r2SCAN gives Ni3PtAl4 in #146 a Ni 3d electron count per atom (filled states) of 8.9, a DOS-weighted average of E − E_F over occupied Ni 3d states of -1.97 eV, a Pt 5d electron count per atom (filled states) of 9.0, a DOS-weighted average of E − E_F over occupied Pt 5d states of -4.47 eV, an Al 3p electron count per atom (filled states) of 2.3 and a DOS-weighted average of E − E_F over occupied Al 3p states of -4.18 eV.
r2SCAN predicts that LaY2SnC in #123 has a closest Y–C contact distance of 2.47 angstrom, a closest La–C contact distance of 2.59 angstrom and a closest La–Sn contact distance of 3.49 angstrom.
r2SCAN gives Y3Ru2Ge in P4/mmm a N_4d(E_F) of Y in states/(eV·Y atom) of 0.27, a N_4d(E_F) of Ru in states/(eV·Ru atom) of 0.44, a N_4s(E_F) of Ge in states/(eV·Ge atom) of 0.030 and a N_4p(E_F) of Ge in states/(eV·Ge atom) of 0.25.
r2SCAN+U shifted to the HSE06 gap predicts that LaMoO4 in #15 has a long-wavelength index of refraction of 2.25, an optical permittivity ε_opt of 5.05, a 589 nm refractive index of 2.38, a Δn (long-wavelength limit) of 0.097, a birefringence Δn at 589 nm of 0.074 and an energy at which direct absorption first reaches 1 per micrometre of 2.16 eV.
r2SCAN predicts that Ba3Sc2AmO9 in P-3m1 has a formation energy per atom of -3.19 eV/atom.
r2SCAN gives Sr2Ir3PtGa4 in #115 a worst-axis resistivity scaling figure of merit ρ_0 × λ of 29.5 ×10⁻¹⁶ Ω m².
r2SCAN+rVV10 gives dipotassium hexabromoniobate (K2NbBr6) in #14 a formation energy per atom of -1.50 eV/atom.
r2SCAN predicts that Ca4AgIn in #11 has a Re(ε) at 633 nm of -8.9 and an imaginary dielectric function ε_2(633 nm) of 10.
r2SCAN predicts that La4Ag3Au in #25 has a worst-axis resistivity scaling figure of merit ρ_0 × λ of 21.9 ×10⁻¹⁶ Ω m².
r2SCAN predicts that GdCu2O4 in #15 has an electron effective mass m* of 1.10 mₑ.
r2SCAN gives MnAu5Bi in #123 a log-log slope of magnetic moment versus volume of 0.22 and a K of 106 GPa.
r2SCAN+rVV10 predicts that CdPoAt in #12 has a closest Cd–Po contact distance of 2.90 angstrom and a closest Cd–At contact distance of 2.94 angstrom.